First-principles data

## Cd2AsI [R3m]
PBE+D3(BJ) results
formation energy: -0.27 eV/atom

## tetragonal PbSiS₄ [I4̄]
PET-OMat-S (machine-learned potential) results
remark: doubtful: it relaxed to a cell whose proportions differ from the given one's by over 8%
formation energy: -0.33 eV/atom

## Ca2TiGeN4 [I-4]
PET-OMAD-S (machine-learned potential) results
formation energy: -1.09 eV/atom

## orthorhombic InGaNSb [Pmm2]
PBEsol results
formation energy: 0.06 eV/atom

## YGaAl2N4 [P2/m]
PBE results
remark: doubtful: it includes the strain energy of another functional's geometry
formation energy: -0.90 eV/atom

## orthorhombic ZrSi₄Ge₅ [Imm2]
PBE results
formation energy: 0.16 eV/atom

## orthorhombic SnBi₂Te₄ [Cccm]
PET-OMAD-S (machine-learned potential) results
formation energy: -0.14 eV/atom
observed: SnBi2Te4 (R-3m): formation enthalpy = -170.5 kJ/mol (298 K, EMF)

## monoclinic LiAsSe₂ [C2/m]
r²SCAN+D3(BJ) results
remark: doubtful: it includes the strain energy of another functional's geometry
formation energy: -0.63 eV/atom

## BaZrS3 [P63/mmc]
SevenNet-0 (machine-learned potential) results
formation energy: -1.77 eV/atom

## monoclinic AlB₃As₄ [C2/m]
LDA results
remark: doubtful: it includes the strain energy of another functional's geometry
formation energy: 0.07 eV/atom

## tetragonal LiPd₂Sn₂ [P4/nmm]
SevenNet-0 (machine-learned potential) results
formation energy: -0.41 eV/atom

## cubic CdIn₂S₄ [Fd3̄m]
optB88-vdW results
formation energy: -0.79 eV/atom